We ran r2SCAN50 on Al2 O7 Ti2 (C2/m, no. 12) and found that its theoretical smallest valence-to-conduction band gap at the same k-point is 8.393 eV.
When FePd8 (I4/mmm) is calculated with SevenNet-0 (machine-learned potential), the elastic modulus C44 is 75.46 GPa, the Poisson's ratio (Voigt–Reuss–Hill average) is 0.375, the isotropic aggregate VP is 4.406 km/s, the polycrystalline transverse sound velocity is 1.968 km/s and the Debye temperature ΘD from the average sound velocity is 267.2 K.